Simulation summary

Crystal & Space group & System & Functional & Remark & Result \\
\hline
Ag2ZnSiTe4 & I-42m, #121 & conduction electrons & r2SCAN + spin-orbit coupling & The undoped crystal's own electrons and holes change the coefficient by 10 μV/K or more up to 10¹⁸ per cm³ at 600 K and up to 10¹⁹ at 900 K, and the second set's often at heavier doping and lower temperature too. Those values hang on the gap, and on giving electrons and holes the same relaxation time. r2SCAN usually makes a gap too narrow. HSE06 gives these bands a gap of 0.75 eV & Seebeck coefficient S at T = 600 K and doping concentration 1e+18 cm⁻³ -345 μV/K; Seebeck coefficient S at T = 600 K and doping concentration 1e+19 cm⁻³ -236 μV/K; Seebeck coefficient S at T = 600 K and doping concentration 1e+20 cm⁻³ -121 μV/K \\
trigonal holmium trihydride & - & valence-band holes & r2SCAN + spin-orbit coupling & The undoped crystal's own electrons and holes change the coefficient by 10 μV/K or more up to 10¹⁹ per cm³ at 300 K, up to 10¹⁹ at 600 K and up to 10²⁰ at 900 K, and the second set's often at heavier doping and lower temperature too. Those values hang on the gap, and on giving electrons and holes the same relaxation time. r2SCAN usually makes a gap too narrow. In the DFT code and without spin-orbit coupling, HSE06 gives these bands a gap of 0.18 eV & Seebeck coefficient S at T = 600 K and doping concentration 1e+18 cm⁻³ 15 μV/K; Seebeck coefficient S at T = 600 K and doping concentration 1e+19 cm⁻³ 38 μV/K; Seebeck coefficient S at T = 600 K and doping concentration 1e+20 cm⁻³ 85 μV/K \\
RhAsP & P21/c & electrons & r2SCAN + spin-orbit coupling & The undoped crystal's own electrons and holes change the coefficient by 10 μV/K or more up to 10¹⁹ per cm³ at 600 K and up to 10²⁰ at 900 K, and the second set's often at heavier doping and lower temperature too. Those values, of which some even have their sign reversed, hang on the gap, and on giving electrons and holes the same relaxation time. r2SCAN usually makes a gap too narrow. HSE06 gives these bands a gap of 0.87 eV & Seebeck coefficient S at T = 600 K and doping concentration 1e+18 cm⁻³ -90 μV/K; Seebeck coefficient S at T = 600 K and doping concentration 1e+19 cm⁻³ -577 μV/K; Seebeck coefficient S at T = 600 K and doping concentration 1e+20 cm⁻³ -400 μV/K; Seebeck coefficient S at T = 600 K and doping concentration 1e+21 cm⁻³ -204 μV/K \\
MgGeF6 (magnesium hexafluorogermanate) & R-3, #148 & valence-band holes & r2SCAN + spin-orbit coupling & The holes are so heavy that they may hop rather than move in bands, which the calculation assumes & Seebeck coefficient S at T = 600 K and doping concentration 1e+18 cm⁻³ 919 μV/K; Seebeck coefficient S at T = 600 K and doping concentration 1e+19 cm⁻³ 721 μV/K; Seebeck coefficient S at T = 600 K and doping concentration 1e+20 cm⁻³ 522 μV/K; Seebeck coefficient S at T = 600 K and doping concentration 1e+21 cm⁻³ 324 μV/K \\
KB5O6(OH)4·2H2O & Aea2 & electrons & r2SCAN + spin-orbit coupling & - & Seebeck coefficient S at T = 600 K and doping concentration 1e+18 cm⁻³ -516 μV/K; Seebeck coefficient S at T = 600 K and doping concentration 1e+19 cm⁻³ -320 μV/K; Seebeck coefficient S at T = 600 K and doping concentration 1e+20 cm⁻³ -142 μV/K \\
In(NO3)3 & Cc & electrons & r2SCAN + spin-orbit coupling & The electrons are so heavy that they may hop rather than move in bands, which the calculation assumes & Seebeck coefficient S at T = 600 K and doping concentration 1e+18 cm⁻³ -782 μV/K; Seebeck coefficient S at T = 600 K and doping concentration 1e+19 cm⁻³ -583 μV/K; Seebeck coefficient S at T = 600 K and doping concentration 1e+20 cm⁻³ -384 μV/K; Seebeck coefficient S at T = 600 K and doping concentration 1e+21 cm⁻³ -182 μV/K \\
Ag2SnTe3 & Cmc21, #36 & valence-band holes & r2SCAN + spin-orbit coupling & The undoped crystal's own electrons and holes change the coefficient by 10 μV/K or more up to 10¹⁸ per cm³ at 300 K, up to 10¹⁹ at 600 K and up to 10²⁰ at 900 K, and the second set's often at heavier doping and lower temperature too. Those values, of which some even have their sign reversed, hang on the gap, and on giving electrons and holes the same relaxation time. r2SCAN usually makes a gap too narrow. HSE06 gives these bands a gap of 0.38 eV & Seebeck coefficient S at T = 600 K and doping concentration 1e+18 cm⁻³ -79 μV/K; Seebeck coefficient S at T = 600 K and doping concentration 1e+19 cm⁻³ 114 μV/K; Seebeck coefficient S at T = 600 K and doping concentration 1e+20 cm⁻³ 177 μV/K; Seebeck coefficient S at T = 600 K and doping concentration 1e+21 cm⁻³ 68 μV/K \\
CaCuAs & P63/mmc, #194 & conduction electrons & r2SCAN + spin-orbit coupling & The undoped crystal's own electrons and holes change the coefficient by 10 μV/K or more up to 10¹⁹ per cm³ at 300 K, up to 10²⁰ at 600 K and up to 10²⁰ at 900 K, and the second set's often at heavier doping and lower temperature too. Those values, of which some even have their sign reversed, hang on the gap, and on giving electrons and holes the same relaxation time. r2SCAN usually makes a gap too narrow. HSE06 gives these bands a gap of 0.48 eV & Seebeck coefficient S at T = 600 K and doping concentration 1e+18 cm⁻³ 53 μV/K; Seebeck coefficient S at T = 600 K and doping concentration 1e+19 cm⁻³ 17 μV/K; Seebeck coefficient S at T = 600 K and doping concentration 1e+20 cm⁻³ -221 μV/K; Seebeck coefficient S at T = 600 K and doping concentration 1e+21 cm⁻³ -160 μV/K \\
pyrochlore lanthanum hafnate & Fd-3m, #227 & valence-band holes & r2SCAN + spin-orbit coupling & - & Seebeck coefficient S at T = 600 K and doping concentration 1e+18 cm⁻³ 722 μV/K; Seebeck coefficient S at T = 600 K and doping concentration 1e+19 cm⁻³ 524 μV/K; Seebeck coefficient S at T = 600 K and doping concentration 1e+20 cm⁻³ 332 μV/K; Seebeck coefficient S at T = 600 K and doping concentration 1e+21 cm⁻³ 168 μV/K \\
CaScO(BO3) & Pnma, #62 & conduction electrons & r2SCAN + spin-orbit coupling & - & Seebeck coefficient S at T = 600 K and doping concentration 1e+18 cm⁻³ -721 μV/K; Seebeck coefficient S at T = 600 K and doping concentration 1e+19 cm⁻³ -523 μV/K; Seebeck coefficient S at T = 600 K and doping concentration 1e+20 cm⁻³ -325 μV/K; Seebeck coefficient S at T = 600 K and doping concentration 1e+21 cm⁻³ -133 μV/K \\
Tl3TaSe4 (thallium tantalum selenide) & I-43m, #217 & valence-band holes & HSE06 + spin-orbit coupling & - & Seebeck coefficient S at T = 600 K and doping concentration 1e+18 cm⁻³ 736 μV/K; Seebeck coefficient S at T = 600 K and doping concentration 1e+19 cm⁻³ 537 μV/K; Seebeck coefficient S at T = 600 K and doping concentration 1e+20 cm⁻³ 340 μV/K; Seebeck coefficient S at T = 600 K and doping concentration 1e+21 cm⁻³ 150 μV/K \\
Ba3InRhO6 & R-3c, #167 & valence-band holes & HSE06 + spin-orbit coupling & - & Seebeck coefficient S at T = 600 K and doping concentration 1e+18 cm⁻³ 785 μV/K; Seebeck coefficient S at T = 600 K and doping concentration 1e+19 cm⁻³ 587 μV/K; Seebeck coefficient S at T = 600 K and doping concentration 1e+20 cm⁻³ 388 μV/K; Seebeck coefficient S at T = 600 K and doping concentration 1e+21 cm⁻³ 188 μV/K \\
ordered Cd0.2Zn0.8Te0.8Se0.2 & Imm2, #44 & valence-band holes & HSE06 + spin-orbit coupling & - & Seebeck coefficient S at T = 600 K and doping concentration 1e+18 cm⁻³ 550 μV/K; Seebeck coefficient S at T = 600 K and doping concentration 1e+19 cm⁻³ 355 μV/K; Seebeck coefficient S at T = 600 K and doping concentration 1e+20 cm⁻³ 177 μV/K; Seebeck coefficient S at T = 600 K and doping concentration 1e+21 cm⁻³ 55 μV/K \\
BaPd2S4 & P21/m, #11 & conduction electrons & HSE06 + spin-orbit coupling & - & Seebeck coefficient S at T = 600 K and doping concentration 1e+18 cm⁻³ -571 μV/K; Seebeck coefficient S at T = 600 K and doping concentration 1e+19 cm⁻³ -374 μV/K; Seebeck coefficient S at T = 600 K and doping concentration 1e+20 cm⁻³ -186 μV/K; Seebeck coefficient S at T = 600 K and doping concentration 1e+21 cm⁻³ -54 μV/K \\
CdIn4As4Se & R3m, #160 & valence-band holes & HSE06 + spin-orbit coupling & - & Seebeck coefficient S at T = 600 K and doping concentration 1e+18 cm⁻³ 314 μV/K; Seebeck coefficient S at T = 600 K and doping concentration 1e+19 cm⁻³ 279 μV/K; Seebeck coefficient S at T = 600 K and doping concentration 1e+20 cm⁻³ 134 μV/K; Seebeck coefficient S at T = 600 K and doping concentration 1e+21 cm⁻³ 66 μV/K \\
ordered CuGa0.5Al0.5Te2 & I-42m, #121 & valence-band holes & HSE06 + spin-orbit coupling & - & Seebeck coefficient S at T = 600 K and doping concentration 1e+18 cm⁻³ 535 μV/K; Seebeck coefficient S at T = 600 K and doping concentration 1e+19 cm⁻³ 340 μV/K; Seebeck coefficient S at T = 600 K and doping concentration 1e+20 cm⁻³ 164 μV/K; Seebeck coefficient S at T = 600 K and doping concentration 1e+21 cm⁻³ 62 μV/K \\
CaAg2PdF6 & C2/m, #12 & conduction electrons & HSE06 + spin-orbit coupling & The electrons are so heavy that they may hop rather than move in bands, which the calculation assumes & Seebeck coefficient S at T = 600 K and doping concentration 1e+18 cm⁻³ -829 μV/K; Seebeck coefficient S at T = 600 K and doping concentration 1e+19 cm⁻³ -631 μV/K; Seebeck coefficient S at T = 600 K and doping concentration 1e+20 cm⁻³ -432 μV/K; Seebeck coefficient S at T = 600 K and doping concentration 1e+21 cm⁻³ -229 μV/K \\
LiHF2 (lithium bifluoride) & R-3m, #166 & conduction electrons & r2SCAN + spin-orbit coupling & - & Seebeck coefficient S at T = 600 K and doping concentration 1e+18 cm⁻³ -546 μV/K; Seebeck coefficient S at T = 600 K and doping concentration 1e+19 cm⁻³ -349 μV/K; Seebeck coefficient S at T = 600 K and doping concentration 1e+20 cm⁻³ -165 μV/K; Seebeck coefficient S at T = 600 K and doping concentration 1e+21 cm⁻³ -47 μV/K \\
CaYCuSe3 & Cmcm, #63 & conduction electrons & HSE06 + spin-orbit coupling & - & Seebeck coefficient S at T = 600 K and doping concentration 1e+18 cm⁻³ -544 μV/K; Seebeck coefficient S at T = 600 K and doping concentration 1e+19 cm⁻³ -347 μV/K; Seebeck coefficient S at T = 600 K and doping concentration 1e+20 cm⁻³ -162 μV/K; Seebeck coefficient S at T = 600 K and doping concentration 1e+21 cm⁻³ -47 μV/K \\
LaAuSn & P63mc, #186 & valence-band holes & r2SCAN + spin-orbit coupling & The undoped crystal's own electrons and holes change the coefficient by 10 μV/K or more up to 10²⁰ per cm³ at 300 K, up to 10²⁰ at 600 K and up to 10²⁰ at 900 K, and the second set's often at heavier doping and lower temperature too. Those values, of which some even have their sign reversed, hang on the overlap, and on giving electrons and holes the same relaxation time. r2SCAN can close a real gap & Seebeck coefficient S at T = 600 K and doping concentration 1e+18 cm⁻³ -14 μV/K; Seebeck coefficient S at T = 600 K and doping concentration 1e+19 cm⁻³ -12 μV/K; Seebeck coefficient S at T = 600 K and doping concentration 1e+20 cm⁻³ 13 μV/K; Seebeck coefficient S at T = 600 K and doping concentration 1e+21 cm⁻³ 47 μV/K \\
orthorhombic AgTaO3 & Cmcm & holes & r2SCAN + spin-orbit coupling & - & Seebeck coefficient S at T = 600 K and doping concentration 1e+18 cm⁻³ 822 μV/K; Seebeck coefficient S at T = 600 K and doping concentration 1e+19 cm⁻³ 624 μV/K; Seebeck coefficient S at T = 600 K and doping concentration 1e+20 cm⁻³ 428 μV/K; Seebeck coefficient S at T = 600 K and doping concentration 1e+21 cm⁻³ 243 μV/K \\
Zn2SnO4 (zinc orthostannate) & Cmmm, #65 & conduction electrons & r2SCAN + spin-orbit coupling & - & Seebeck coefficient S at T = 600 K and doping concentration 1e+18 cm⁻³ -384 μV/K; Seebeck coefficient S at T = 600 K and doping concentration 1e+19 cm⁻³ -196 μV/K; Seebeck coefficient S at T = 600 K and doping concentration 1e+20 cm⁻³ -63 μV/K \\
MgGaAlSe4 & I-4, #82 & valence-band holes & HSE06 + spin-orbit coupling & - & Seebeck coefficient S at T = 600 K and doping concentration 1e+18 cm⁻³ 720 μV/K; Seebeck coefficient S at T = 600 K and doping concentration 1e+19 cm⁻³ 522 μV/K; Seebeck coefficient S at T = 600 K and doping concentration 1e+20 cm⁻³ 326 μV/K; Seebeck coefficient S at T = 600 K and doping concentration 1e+21 cm⁻³ 151 μV/K \\
CaGaB3O7 & Cmme, #67 & valence-band holes & r2SCAN + spin-orbit coupling & - & Seebeck coefficient S at T = 600 K and doping concentration 1e+18 cm⁻³ 745 μV/K; Seebeck coefficient S at T = 600 K and doping concentration 1e+19 cm⁻³ 548 μV/K; Seebeck coefficient S at T = 600 K and doping concentration 1e+20 cm⁻³ 354 μV/K; Seebeck coefficient S at T = 600 K and doping concentration 1e+21 cm⁻³ 181 μV/K \\
ordered CaZr0.5Ti0.5O3 & P21/c, #14 & valence-band holes & r2SCAN + spin-orbit coupling & - & Seebeck coefficient S at T = 600 K and doping concentration 1e+18 cm⁻³ 868 μV/K; Seebeck coefficient S at T = 600 K and doping concentration 1e+19 cm⁻³ 670 μV/K; Seebeck coefficient S at T = 600 K and doping concentration 1e+20 cm⁻³ 472 μV/K; Seebeck coefficient S at T = 600 K and doping concentration 1e+21 cm⁻³ 280 μV/K \\
CuZn2AlTe4 & I-42m, #121 & conduction electrons & HSE06 + spin-orbit coupling & - & Seebeck coefficient S at T = 600 K and doping concentration 1e+18 cm⁻³ -421 μV/K; Seebeck coefficient S at T = 600 K and doping concentration 1e+19 cm⁻³ -256 μV/K; Seebeck coefficient S at T = 600 K and doping concentration 1e+20 cm⁻³ -168 μV/K; Seebeck coefficient S at T = 600 K and doping concentration 1e+21 cm⁻³ -97 μV/K \\
Ca3V2O8 (calcium orthovanadate) & R-3m, #166 & valence-band holes & HSE06 + spin-orbit coupling & - & Seebeck coefficient S at T = 600 K and doping concentration 1e+18 cm⁻³ 756 μV/K; Seebeck coefficient S at T = 600 K and doping concentration 1e+19 cm⁻³ 557 μV/K; Seebeck coefficient S at T = 600 K and doping concentration 1e+20 cm⁻³ 361 μV/K; Seebeck coefficient S at T = 600 K and doping concentration 1e+21 cm⁻³ 184 μV/K \\
beta-PtO2 & Pnnm & electrons & r2SCAN + spin-orbit coupling & The undoped crystal's own electrons and holes change the coefficient by 10 μV/K or more up to 10¹⁸ per cm³ at 600 K and up to 10²⁰ at 900 K, and the second set's often at heavier doping and lower temperature too. Those values hang on the gap, and on giving electrons and holes the same relaxation time. r2SCAN usually makes a gap too narrow. HSE06 gives these bands a gap of 2.04 eV & Seebeck coefficient S at T = 600 K and doping concentration 1e+18 cm⁻³ -641 μV/K; Seebeck coefficient S at T = 600 K and doping concentration 1e+19 cm⁻³ -627 μV/K; Seebeck coefficient S at T = 600 K and doping concentration 1e+20 cm⁻³ -432 μV/K; Seebeck coefficient S at T = 600 K and doping concentration 1e+21 cm⁻³ -238 μV/K \\
kesterite Ag2ZnGeSe4 & - & valence-band holes & r2SCAN + spin-orbit coupling & The undoped crystal's own electrons and holes change the coefficient by 10 μV/K or more up to 10¹⁹ per cm³ at 900 K, and the second set's often at heavier doping and lower temperature too. Those values, of which some even have their sign reversed, hang on the gap, and on giving electrons and holes the same relaxation time. r2SCAN usually makes a gap too narrow. HSE06 gives these bands a gap of 1.23 eV & Seebeck coefficient S at T = 600 K and doping concentration 1e+18 cm⁻³ 613 μV/K; Seebeck coefficient S at T = 600 K and doping concentration 1e+19 cm⁻³ 425 μV/K; Seebeck coefficient S at T = 600 K and doping concentration 1e+20 cm⁻³ 248 μV/K; Seebeck coefficient S at T = 600 K and doping concentration 1e+21 cm⁻³ 117 μV/K \\
GeO & Pca21 & holes & HSE06 + spin-orbit coupling & - & Seebeck coefficient S at T = 600 K and doping concentration 1e+18 cm⁻³ 584 μV/K; Seebeck coefficient S at T = 600 K and doping concentration 1e+19 cm⁻³ 386 μV/K; Seebeck coefficient S at T = 600 K and doping concentration 1e+20 cm⁻³ 195 μV/K; Seebeck coefficient S at T = 600 K and doping concentration 1e+21 cm⁻³ 55 μV/K \\
HgGa4P4Se & R3m, #160 & conduction electrons & HSE06 + spin-orbit coupling & - & Seebeck coefficient S at T = 600 K and doping concentration 1e+18 cm⁻³ -431 μV/K; Seebeck coefficient S at T = 600 K and doping concentration 1e+19 cm⁻³ -274 μV/K; Seebeck coefficient S at T = 600 K and doping concentration 1e+20 cm⁻³ -189 μV/K; Seebeck coefficient S at T = 600 K and doping concentration 1e+21 cm⁻³ -84 μV/K \\
NdAuGe & P63mc & electrons & r2SCAN + spin-orbit coupling & The undoped crystal's own electrons and holes change the coefficient by 10 μV/K or more up to 10²¹ per cm³ at 300 K, up to 10²¹ at 600 K and up to 10²¹ at 900 K, and the second set's often at heavier doping and lower temperature too. Those values hang on the overlap, and on giving electrons and holes the same relaxation time. r2SCAN can close a real gap & Seebeck coefficient S at T = 600 K and doping concentration 1e+18 cm⁻³ -13 μV/K; Seebeck coefficient S at T = 600 K and doping concentration 1e+19 cm⁻³ -13 μV/K; Seebeck coefficient S at T = 600 K and doping concentration 1e+20 cm⁻³ -14 μV/K; Seebeck coefficient S at T = 600 K and doping concentration 1e+21 cm⁻³ -24 μV/K \\